First-principles data

HSE06 ΔSCF on r2SCAN geometries gives a B-for-Ga substitution in zinc-blende GaAs (charge 0, atom: As with 1 B at 2.17 Å and 3 Ga at 2.49 Å, 2.2 Å from the defect) (remark: such values missed their lab check; one k-point can split like atoms by about 0.3 eV) an As 3d binding energy shift with respect to the pristine bulk of 0.23 eV.